Q: What does r2SCAN meta-GGA give for the tin–sulfur complex (Sn(Hf)–S(O)) in monoclinic hafnium(IV) oxide in #14 (charge +2, on the O site with 3 Hf at 2.04 to 2.14 Å, atom: Sn with 6 O at 2.03 to 2.22 Å, part of the defect)?
A: The ground-state Bader charge of Sn is 2.51 e.

Q: What does r2SCAN on r2SCAN+rVV10 geometries give for a surface Sn atom (bonded to 5 O, and to O of the adsorbate; 1.4 Å below the adsorbate-free surface's top heavy atom; one of 2 alike) beside reacted acetylacetone (enol) (split into C5H7O2 (on Sn) and H (on O)) on clean rutile SnO2(110) surface (at a coverage of 0.78/nm²) (remark: other products may be lower)?
A: The Bader charge on Sn in the ground state is 2.59 e and the Bader charge on core-ionised Sn, counting the hole's positive charge is 2.89 e.